| crystal | symmetry | case | theory | remark | result | measured |
|---|---|---|---|---|---|---|
| CdNiO2 | P3m1, #156 | - | optB88-vdW | - | magnetic moment 0.5 μB per atom | - |
| LiAgF2 | P6_3/mmc, #194 | - | PBEsol | - | V/N 11 Å³ per atom | - |
| CsVBr3 | P6_3/mmc, #194 | - | r²SCAN+rVV10 | not the ground state | highest spin moment of any atom 2.649 μ_B | ordered moment = 1.8 μB (CsNiCl3 type, for V, extrapolated to 0 K, neutron diffraction) |
| GeSb2S4 | - | 2D slab | HSE06 | - | computed bandgap 0.5 eV | - |
| CoCl2 (cobalt(II) chloride) | - | 2D slab | HSE06 | - | magnetic moment 1.0 μB per atom | - |
| Mg2ZnCdHg2Te6 | Pmm2, #25 | (1+1) SL | r²SCAN | - | average distance from Zn to its 4 nearest neighbors 2.693 Å | - |
| AgSn | R-3m, #166 | - | PBE | doubtful: it includes the strain energy of another functional's geometry | formation energy 0.1 eV atom⁻¹ | - |
| SnSSe | - | 2D slab, two monolayers stacked with a 180° twist, selenium above sulfur | PBE0@PBE | doubtful | ionization potential 7.2 eV | - |